{"formula": "clean GaAs (110)", "case": "reaction PH3(g) → PH2* + H* (dissociative adsorption; PH2 goes to the Ga atom and H to the N atom) at two bonded surface atoms (bare Ga and bare N), A = 1.35 nm² per surface cell", "xc": "r2SCAN+rVV10", "formed P-Ga bond length in the final state (FS) [Å]": 2.34, "formed H-N bond length in the final state (FS) [Å]": 1.03}